First-principles data

Formula & System & Method & Remark & Result \\
\hline
interstitial O at the 31° ($\bar{5}$ $\bar{3}$ 4)/($\bar{3}$ 2 1) asymmetric grain boundary in θ-CuAl$_2$ & site ranked 63 of 88 by stability with a machine-learned interatomic potential (1 = most stable), 0.91 solute atoms/nm² & PBEsol + Landauer transport & the same calculation in r2SCAN missed its lab check on pure metals' clean boundaries & change in specific resistance relative to the clean grain boundary 0.113 fΩ m²; specific resistance 1.05 fΩ m²; electron reflection coefficient R (mean), ($\bar{5}$ $\bar{3}$ 4) side incidence 51.4 %; electron reflection coefficient R (mean), ($\bar{3}$ 2 1) side incidence 49.8 %; Landauer conductance per unit area 0.4840 ×10¹⁵ S/m² \\
O interstitial at the 61.9° Σ17 (1 $\bar{5}$ 5)/($\bar{7}$ $\bar{1}$ 1) asymmetric GB of CaF2-type CoSi$_2$ & site ranked 3 of 77 by stability with a machine-learned interatomic potential (1 = most stable), 0.99 solute atoms/nm² & r2SCAN + Landauer transport & this method missed its lab check on pure metals' clean boundaries; may depend on the cell's size; may not be converged & change in specific resistance relative to the clean grain boundary -0.33 fΩ m²; specific resistance 2.64 fΩ m²; electron reflection coefficient R (mean), (1 $\bar{5}$ 5) side incidence 67.9 %; electron reflection coefficient R (mean), ($\bar{7}$ $\bar{1}$ 1) side incidence 67.6 %; Landauer conductance per unit area 0.2568 ×10¹⁵ S/m² \\
Sn segregated at the fcc Rh Σ5 (310)[001] symmetric tilt GB & occupying Rh lattice sites, 4.38 solutes per nm² & PBEsol + Landauer transport & the same calculation in r2SCAN missed its lab check on pure metals' clean boundaries; the solute changed the boundary's structure; may not be converged & change in specific resistance relative to the clean grain boundary 0.095 fΩ m²; specific resistance 0.638 fΩ m²; mean electron reflectivity 60.0 %; Landauer conductance per unit area 0.9397 ×10¹⁵ S/m² \\
F-doped (10$\bar{1}$2)[1$\bar{2}$10] symmetric tilt grain boundary in hcp Ru & occupying Ru lattice sites, 5.84 solutes per nm² & LAK + Landauer transport & the same calculation in r2SCAN missed its lab check on pure metals' clean boundaries; the solute changed the boundary's structure & change in specific resistance relative to the clean grain boundary 0.175 fΩ m²; specific resistance 0.724 fΩ m²; mean electron reflectivity 55.9 %; Landauer conductance per unit area 0.7713 ×10¹⁵ S/m² \\
Co at the symmetric Σ11 (113)[1$\bar{1}$0] tilt GB in face-centered cubic Cu & occupying Cu lattice sites, 1.18 solutes per nm² & LDA + Landauer transport & the same calculation in r2SCAN missed its lab check on pure metals' clean boundaries; the solute hardly binds there; the solute's site lies off the boundary plane; the functionals differ widely on the added resistance; what a magnetic solute adds depends strongly on the functional; may not be converged & change in specific resistance relative to the clean grain boundary 0.091 fΩ m²; specific resistance 0.154 fΩ m²; mean electron reflectivity 14.9 %; Landauer conductance per unit area 0.9670 ×10¹⁵ S/m² \\
B on the Si site at the (101) twin boundary in MnP-type NiSi & areal solute density 1.98 atoms/nm² & r2SCAN + Landauer transport & this method missed its lab check on pure metals' clean boundaries; a lower structure may exist; may not be converged & change in specific resistance relative to the clean grain boundary 0.3 fΩ m²; specific resistance 1.98 fΩ m²; mean electron reflectivity 55.3 %; Landauer conductance per unit area 0.2795 ×10¹⁵ S/m² \\
Ti segregated at the fcc Ir Σ5 (210)[001] symmetric tilt GB & occupying Ir lattice sites, 3.03 solutes per nm² & LAK + Landauer transport & the same calculation in r2SCAN missed its lab check on pure metals' clean boundaries; may not be converged & change in specific resistance relative to the clean grain boundary 0.234 fΩ m²; specific resistance 0.719 fΩ m²; mean electron reflectivity 59.2 %; Landauer conductance per unit area 0.8234 ×10¹⁵ S/m² \\
interstitial carbon in the asymmetric Σ75 52.2° grain boundary (3 $\bar{4}$ 0)/(2 $\bar{1}$1 10) of body-centred cubic molybdenum & site ranked 102 of 140 by stability with a machine-learned interatomic potential (1 = most stable), 0.67 solute atoms/nm² & r2SCAN + Landauer transport & this method missed its lab check on pure metals' clean boundaries & change in specific resistance relative to the clean grain boundary 0.060 fΩ m²; specific resistance 1.00 fΩ m²; electron reflection coefficient R (mean), (3 $\bar{4}$ 0) side incidence 54.5 %; electron reflection coefficient R (mean), (2 $\bar{1}$1 10) side incidence 53.8 %; Landauer conductance per unit area 0.5394 ×10¹⁵ S/m² \\
substitutional Ag on the Ni site at the Σ5(310)[001] symmetric tilt grain boundary of CsCl-type NiAl & areal solute density 1.29 atoms/nm² & r2SCAN + Landauer transport & this method missed its lab check on pure metals' clean boundaries; may not be converged & change in specific resistance relative to the clean grain boundary 0.042 fΩ m²; specific resistance 0.616 fΩ m²; mean electron reflectivity 38.2 %; Landauer conductance per unit area 0.6190 ×10¹⁵ S/m² \\
Al substituting for Ir at the asymmetric 52.2° grain boundary (3 -4 0)/(2 -11 10) (Σ75) in CsCl-type IrAl & lowest arrangement found, 1.49 antisite atoms per nm² & r2SCAN + Landauer transport & this method missed its lab check on pure metals' clean boundaries; includes any change in the boundary's own structure; may not be converged & change in specific resistance relative to the clean grain boundary -1 fΩ m² \\
interstitial B solute at the Σ5 symmetric tilt grain boundary with boundary plane (310) and tilt axis [001] in L1_2-structured Al$_3$Sc & areal solute density 1.89 atoms/nm² & r2SCAN + Landauer transport & this method missed its lab check on pure metals' clean boundaries; may not be converged & change in specific resistance relative to the clean grain boundary 0.25 fΩ m²; specific resistance 2.04 fΩ m²; mean electron reflectivity 54.1 %; Landauer conductance per unit area 0.2651 ×10¹⁵ S/m² \\
W substituting for Si at the (011) twin boundary in C54 TiSi2 & 0.88 solute atoms per nm², with a the shortest axis and c the longest & LAK + Landauer transport & the same calculation in r2SCAN missed its lab check on pure metals' clean boundaries; may not be converged & change in specific resistance relative to the clean grain boundary 0.228 fΩ m²; specific resistance 1.04 fΩ m²; mean electron reflectivity 39.1 %; Landauer conductance per unit area 0.3749 ×10¹⁵ S/m² \\
C11b MoSi$_2$ bicrystal with Ti-for-Mo substitution at its (112)[1$\bar{1}$0] symmetric tilt boundary & areal solute density 2.44 atoms/nm² & LAK + Landauer transport & the same calculation in r2SCAN missed its lab check on pure metals' clean boundaries; may not be converged; sensitive to the cell, as the crystal has few channels & change in specific resistance relative to the clean grain boundary 13.5 fΩ m²; specific resistance 29.9 fΩ m²; mean electron reflectivity 77.7 %; Landauer conductance per unit area 0.02598 ×10¹⁵ S/m² \\
interstitial N at the Σ3 (111)[1$\bar{1}$0] STGB in CsCl-structured RuAl & areal solute density 6.49 atoms/nm² & PBEsol + Landauer transport & the same calculation in r2SCAN missed its lab check on pure metals' clean boundaries; the solute hardly binds there; the solute's site lies off the boundary plane; the functionals differ widely on the added resistance; may not be converged & change in specific resistance relative to the clean grain boundary 0.090 fΩ m²; specific resistance 1.58 fΩ m²; mean electron reflectivity 68.7 %; Landauer conductance per unit area 0.4338 ×10¹⁵ S/m² \\